Calculated properties

- Mg2Rh12B7 (P-6): r2SCAN E_f -0.37 eV/atom
- monoclinic Mg2 N4 Nb1 Ta1 (No. 10): HSE06 theoretical electronic band gap 0.00 eV
- Hf8Pd3Zn (P4/mmm): r2SCAN volume-specific absorption cross-section σ_abs/V of a small sphere in H₂O (400–700 nm) 13 μm²/μm³, volume-specific absorption cross-section σ_abs/V of a small sphere in H₂O (700–1350 nm) 5.0 μm²/μm³
- MgHf3 (I4/mmm): r2SCAN Hf 5d contribution to N(EF) in states per eV per Hf atom 0.61
- tetragonal B4 Ba1 Fe4 (No. 86): r2SCAN E_f -0.03 eV/atom
- orthorhombic Ni2 Sr3 Zn9 (No. 71): r2SCAN E_f -0.19 eV/atom
- tetragonal Mn1 Si2 W1 Y1 (No. 119): r2SCAN electronic DOS at the Fermi energy 0.55 per eV per atom
- monoclinic O12 P4 Sn1 (No. 15): r2SCAN splitting of the top two valence bands 0.00 eV